Computed values

Within DFT-r2SCAN, Li2US3 (C2/m) is found to have a volume of 20.1 Å³ per atom.
C3O3N3Br3 (Cm, #8) was studied in r2SCAN+D4, where its volume equals 17.1 Å³ per atom.
Within r2SCAN+rVV10, Ba2(CN2)Cl2 (C2/m) is found to have a volume of 24.4 Å³ per atom.
BaSnP (P4/nmm, #129) was studied in r2SCAN+rVV10, where its volume equals 32.1 Å³ per atom.